PBEsol predicts that GdRh2In [I4/mmm] has a calculated band gap of 0.00 eV.
r2SCAN+SOC predicts that Br1 Cl1 Cs2 I4 Pb2 [Amm2] has a mean electron mass of 0.15 electron masses.
revM06 gives Ba2MgSe3 [Immm] a calculated smallest direct gap of 4.348 eV and a median energy of the optical transitions of 8.065 eV.
PET-OMAD-S (machine-learned potential) gives AgRhSe2 [R-3m] a volume of 18.6 Å³ per atom.
r²SCAN predicts that Ag1 As1 Ba2 [R-3m] has an elastic constant C13 of 15.66 GPa, an elastic constant C33 of 26.28 GPa, an elastic constant C44 of 15.03 GPa, a Poisson's ratio (Hill average) of 0.264, a longitudinal speed of sound in a polycrystal of 2.844 km/s and a transverse speed of sound in a polycrystal of 1.611 km/s.
r2SCAN+D4 gives LaSeO3H [P21/m] a mean electron mass of 2.42 electron masses.
r²SCAN predicts that Hf1 Ni2 Si2 [I4/mmm] (+2% uniaxial strain along [001]) has a mean transverse strain of -0.759 %.
r2SCAN+SOC predicts that Cd3 Se1 Sn2 Te4 [I4mm] has a volume of 28.8 Å³ per atom.
LDA predicts that Re1 S3 Se1 V1 [P3m1] has an energy of formation of -0.74 eV per atom.
HSE06 gives Hf2 O7 Ra2 Sr1 [I4/mmm] (on the lattice of Ba2SrHf2O7) (remark: without LO-TO splitting) a top optical phonon of 795 cm⁻¹.
PBEsol predicts that Br1 Cl1 Sr1 [F-43m] has a calculated band gap of 4.67 eV.
PBEsol gives NbMo2CrO6 [R3] (on the lattice of VMo2CrO6) (remark: doubtful: two programs disagree under PBEsol) a largest spin moment on one atom of 0.444 μB.
PBEsol predicts that Mn1 Pt1 S4 [P2/m] (remark: not the ground state) has a net moment of 0.49 μB per atom.
r²SCAN gives W2AlGaS8 [Cm] (+4.5% shear strain between [010] and [100]) (remark: without LO-TO splitting) a top optical phonon of 460 cm⁻¹.
r²SCAN predicts that Mg3 S1 Te2 [Cc] has a mean electronic relative permittivity of 4.699 and a long-wavelength refractive index (mean over directions) of 2.168.
r²SCAN predicts that As1 C2 S1 Zr4 [P-6m2] (on the lattice of Zr4AsN2S) has a resistivity at 300 K of 29.5 μΩ cm.
PBEsol gives ZnInPS [R3m] (on the lattice of ZnGaPS) (remark: without LO-TO splitting) a top optical phonon of 404 cm⁻¹.
AM05 predicts that Ca1 Sc3 [P-6m2] has a volume of 26.9 Å³ per atom.
SCAN gives Cs1 Se1 [P-6m2] a calculated band gap of 1.11 eV.
LDA predicts that Ge4 Ni2 Pd1 [R-3m] has a density of states within about 0.2 eV of the Fermi level of 0.332 states/eV per atom.
PET-OMAD-S (machine-learned potential) gives Al1 Mg2 Zn3 [R-3m] (-0.8% biaxial strain in the (0001) plane) a volume of 16.4 Å³ per atom.
SCAN predicts that Be1 Cd3 S1 Te3 [Cm] has a calculated smallest direct gap of 1.305 eV.
HSEsol gives Br6 Hg1 La1 Rb1 [P312] (at 1 GPa) a calculated smallest direct gap of 3.310 eV.
LDA gives InAl2As2Sb [Cm] (remark: doubtful: the gap is so narrow that the bands may be inverted) a hole mass (harmonic mean over directions) of 0.120 m_e.